Simulation summary

Crystal; Case; Method; Remark; log₁₀ of the barrier-crossing rate (s⁻¹ per free site) from the gas phase at 25 °C and 1 Torr; log₁₀ of the barrier-crossing rate (s⁻¹ per free site) from the gas phase at 250 °C and 1 Torr; log₁₀ of the barrier-crossing rate (s⁻¹ per free site) from the gas phase at 600 °C and 1 Torr; log10(k/s⁻¹) for barrier crossing from the adsorbed state at 25 °C; log10(k/s⁻¹) for barrier crossing from the adsorbed state at 250 °C
Ge(111) with a single hydrogen atom chemisorbed on each first-layer germanium atom; etch step (*Ge)SiF3 + HCl(g) → *GeH + SiClF3(g) (HCl breaking the last Si-Ge back bond), lateral cell size: 1.25 nm²; transition-state theory on rev-vdW-DF2//r2SCAN+rVV10; r2SCAN+rVV10 missed its lab check on barriers; -18.1; -9.2; -4.3; -11.6; -1.8